Calculated properties

- aqueous cleavage of the Si-O bond of Si(CH3)2-O in the ring Si(CH3)2O(SiH2O) (a cluster model of a low-k organosilicate) by water, 3 additional explicit water molecules, pure water, associative mechanism: LC-ωPBE-D3(BJ)/SMD//B3LYP-D4 (remark: this method missed its lab check) Gibbs energy barrier at 25 °C (largest rise from the reactants or any minimum reached first) 56.5 kJ/mol, log10 of the Eyring rate per bond in s⁻¹ (25 °C, in pure water) 2.9
- hydroxylated wurtzite ZnO(0001) with a bridging OH density of 5.6 × 10¹⁴ cm⁻², S atom (in SH; bonded to H, and to Zn of the surface) of the adsorbed product of the step OH* + H2S → SH* + H2O, surface coverage 0.92 nm⁻²: r2SCAN on r2SCAN+rVV10 geometries (remark: the slab has an unscreened polarization field; the product may have lower forms) Bader charge of S (ground state) -0.53 e, Bader charge of S (with the core hole, counting its charge) -0.29 e, adsorbate's gain of Bader electrons with the core hole (which overstates the charge transfer) 0.31
- HCOOH on EtCp-precovered Rh(211) (1.7 EtCp/nm²), lateral cell area: 1.78 nm²: RPBE//rev-vdW-DF2 (remark: the same calculation in rev-vdW-DF2 missed its lab check on clean surfaces) adsorption energy (negative if bound) -0.25 eV
- aqueous complexation reaction [Co(H2O)6]³⁺ + Br⁻ = [CoBr(H2O)5]²⁺ + H2O: PBE0-D3(BJ)/SMD//B3LYP-D4 with no outer waters (remark: the same calculation in ωB97M-V/SMD missed its lab check; the method's mean absolute error on like measurements is 10.0 log units; a species may have a lower form) log10 of the binding constant at 25 °C 12.8
- Si-O bond breaking by H3PO4(aq) plus H3O⁺(aq) in SiO2 modeled as a Si(OH)3-OSi(OH)3 cluster, extra explicit H2O: 3, etchant: 1 mol/L, preassociated, mechanism: associative: PBE0-D3(BJ)/SMD//B3LYP-D4 (remark: this method missed its lab check) Gibbs energy of the reactant complex relative to the separated reactants (25 °C) 6.4 kJ/mol, Gibbs energy of the first transition state relative to the separated reactants (Si-O forms and H transfer, 25 °C) 61.5 kJ/mol, Gibbs energy of the intermediate relative to the separated reactants (adduct, 25 °C) 35.3 kJ/mol, Gibbs energy of the second transition state relative to the separated reactants (Si-O breaks and 2 H transfers, 25 °C) 64.1 kJ/mol, Gibbs energy of the product complex relative to the separated reactants (25 °C) 24.6 kJ/mol
- wurtzite gallium nitride, complex formed by Be on the Ga site and Zn on the Ga site, most favourable atomic arrangement for each defect charge: HSE06 hybrid DFT (remark: the pair may not be bound; not checked against measurements) change in formation energy at a hydrostatic volume change of -1.5% (charge -2, Fermi level at the valence band top) -85 meV, change in formation energy at a hydrostatic volume change of +1.5% (charge -2, Fermi level at the valence band top) 73 meV, change in formation energy at -2% biaxial strain in the (001) plane (charge -2, Fermi level at the valence band top) -325 meV, change in formation energy at +2% biaxial strain in the (001) plane (charge -2, Fermi level at the valence band top) -41 meV, change in formation energy at -1% strain under uniaxial stress along [100] in the most favourable orientation (charge -2, Fermi level at the valence band top) -129 meV, change in formation energy at +1% strain under uniaxial stress along [100] in the most favourable orientation (charge -2, Fermi level at the valence band top) -32 meV
- free-standing (101)-oriented anatase TiO2 film (I41/amd, 6 cation layers thick), 2×1 cell, bare, 2 In on Ti sites and 1 O vacancy per 39 Å² cell, dopants in the middle layers: LDA on r2SCAN+rVV10 geometries (remark: not checked against measurements) solution energy (taking up bixbyite In2O3 and giving off rutile TiO2) 1.429 eV per In, magnitude of the change on doping in the vacuum-level step 0.02 eV
- B diffusion along the Σ9 (221)[1-10] STGB in fcc Ir: DFT (PBEsol) (remark: the same calculation in r2SCAN missed its lab check) segregation energy from its most stable site in bulk Ir (negative if bound) -1.90 eV
- amorphous indium gallium zinc oxide with an atomic ratio of In:Ga:Zn = 2:3:1, O atom (bonded to 2 In and 1 Ga; 3.16 Å from the defect) at an O vacancy holding two H (charge +2; as one H on metal and a hydroxyl; the missing O was bonded to 2 In and 1 Ga; nearest metals Ga at 1.8 Å, In at 2.1 Å, In at 2.5 Å, Ga at 2.9 Å and Zn at 3.1 Å): HSE06 on r2SCAN geometries (remark: such values missed their lab check; a learned potential made the glass) quadrupole coupling C_Q of ¹⁷O 4.48 MHz
- SiO2(101) (α-cristobalite, 4.9 Si–CH3 nm⁻²), O atom (in O4Ru; bonded to Ru, and to C of the surface) of reacted RuO4 (turned into CH3O4Ru (with CH3 from the slab, on Si)), surface coverage 0.61 nm⁻²: HSE06 ΔSCF on r2SCAN+rVV10 geometries (remark: not checked against measurements; other products may be lower; less sure, as electrons probably drifted into a level that the hole pulls down) core-level O 1s binding-energy shift (relative to O bonded to Ru in gaseous RuO4) -1.72 eV
- HfZrO4 in Pc, C on O's site next to Y on Zr's site, an ordered alloy, in its lowest form at each charge: DD-r2SCAN (remark: not checked against measurements) relaxation volume (charge -1, Fermi level at the valence band top) 10.3 Å³, relaxation volume (charge -1, Fermi level at the conduction band bottom) 8.1 Å³, slope of the formation energy with tensile biaxial strain in the (001) plane (charge -1, Fermi level at the valence band top) -89 meV/%, slope of the formation energy with tensile strain under uniaxial stress along [100] (charge -1, Fermi level at the valence band top) -60 meV/%
- reaction CH3OH* → CH3* + OH* on Ru(10-15) precovered with 1.8 (EtCp) per nm², lateral cell area: 1.69 nm²: harmonic transition-state theory on RPBE//rev-vdW-DF2 (remark: any barrier to entering the layer is left out; only an estimate, as no saddle converged) log10 of the reaction probability per collision from the gas (300 °C, if the layer doesn't block it) -9.4